1. ZrS (001) surface (space group P4/nmm, tetragonal), 10.7 Å thin film: DFT-LDA average DOS within approximately ±0.2 eV of the Fermi level 0.594 states/eV per atom
2. ordered W₀.₅Mo₀.₅Si₂ (110) surface (space group Cmme, orthorhombic), 7.8 Å thin film: WC average DOS within approximately ±0.2 eV of the Fermi level 0.416 states/eV per atom
3. B2 RhFe (110) surface (space group Pm3̄m, cubic), 8.4 Å thin film: DFT (PBEsol) (remark: doubtful) average DOS within approximately ±0.2 eV of the Fermi level 0.882 states/eV per atom
4. V₄Ta (110) surface (space group C2/m, monoclinic), 12.2 Å thin film: DFT (PBEsol) average DOS within approximately ±0.2 eV of the Fermi level 1.495 states/eV per atom
5. MoWGeSi₃ (010) surface (space group Amm2, orthorhombic), 9.1 Å thin film: PW91 average DOS within approximately ±0.2 eV of the Fermi level 0.475 states/eV per atom
6. W₃VGe₂Si₆ (100) surface (space group C2/m, monoclinic), 11.8 Å thin film: DFT (PBE) average DOS within approximately ±0.2 eV of the Fermi level 0.568 states/eV per atom
7. SnZrTe₄ (space group P2/m, monoclinic), 2D sheet, number of layers: 2: optB88-vdW (remark: doubtful: the k-mesh, or the interpolation on it, may be too coarse) average DOS within approximately ±0.2 eV of the Fermi level 0.347 states/eV per atom
8. Os4Cd3Si3 (space group C2/m): r2SCAN meta-GGA average DOS within approximately ±0.2 eV of the Fermi level 0.655 states/eV per atom